Computed values

With perturbation theory for the dielectric response (r²SCAN), we obtain for CsYZnTe$_3$ in No. 63 an electronic permittivity behind the polarons of 6.07. Calculations on vacancy-ordered double perovskite Rb2SnBr6 in Fm-3m with perturbation theory for the dielectric response (r²SCAN) yield an electronic permittivity behind the polarons of 3.36. Calculations on Mg$_5$Sb$_2$Br$_4$ in No. 5 with perturbation theory for the dielectric response (r²SCAN) yield an electronic permittivity behind the polarons of 4.43. Calculations on CsGeCl$_3$ in No. 36 with perturbation theory for the dielectric response (r²SCAN) yield an electronic permittivity behind the polarons of 3.94.